Calculated properties

| compound | symmetry | theory | result |
|---|---|---|---|
| tetragonal MgPd9Ga2 | P4/mmm | DFT-r2SCAN | interband ε2 at 3 eV 12; interband ε2 at 5 eV 5.5 |
| monoclinic TaV2N | C2/m | DFT-r2SCAN | interband ε2 at 0.5 eV 47; interband ε2 at 0.75 eV 46; interband ε2 at 1 eV 43; interband ε2 at 1.25 eV 36; interband ε2 at 1.5 eV 32; interband ε2 at 2 eV 27 |
| tetragonal CaAgBi2 | P4/nmm | r²SCAN+rVV10 | interband ε2 at 3 eV 16; interband ε2 at 5 eV 5.6 |
| tetragonal Ag2Au5Zn2In | P4/mbm | DFT-r2SCAN | interband ε2 at 3 eV 4.6; interband ε2 at 5 eV 4.2 |
| tetragonal La2Pt3Zn4Ga | P-4m2 | DFT-r2SCAN | interband ε2 at 0.5 eV 88; interband ε2 at 0.75 eV 47; interband ε2 at 1 eV 36; interband ε2 at 1.25 eV 30; interband ε2 at 1.5 eV 23; interband ε2 at 2 eV 14 |
| Zr4RuZn3 | P4/mmm | DFT-r2SCAN | interband ε2 at 3 eV 15; interband ε2 at 5 eV 8.3 |
| orthorhombic ordered Ba0.5Ca0.5 | Pmma | DFT-r2SCAN | interband ε2 at 3 eV 3.2; interband ε2 at 5 eV 2.4 |
| MoPd2Au | R3m | DFT-r2SCAN | interband ε2 at 0.5 eV 69; interband ε2 at 0.75 eV 65; interband ε2 at 1 eV 52; interband ε2 at 1.25 eV 37; interband ε2 at 1.5 eV 24; interband ε2 at 2 eV 20 |
| orthorhombic Hf2Cu2Al3 | Cmcm | DFT-r2SCAN | interband ε2 at 0.5 eV 59; interband ε2 at 0.75 eV 45; interband ε2 at 1 eV 37; interband ε2 at 1.25 eV 32; interband ε2 at 1.5 eV 26; interband ε2 at 2 eV 25 |
| BiGaO4 | Cmmm | DFT-r2SCAN | interband ε2 at 0.5 eV 0.06; interband ε2 at 0.75 eV 0.76; interband ε2 at 1 eV 1.5; interband ε2 at 1.25 eV 1.6; interband ε2 at 1.5 eV 1.6; interband ε2 at 2 eV 2.0 |
| orthorhombic Sr2PdZn3 | Fmmm | DFT-r2SCAN | interband ε2 at 3 eV 4.8; interband ε2 at 5 eV 2.7 |
| trigonal ZrTaAlC | P-3m1 | DFT-r2SCAN | interband ε2 at 3 eV 18; interband ε2 at 5 eV 11 |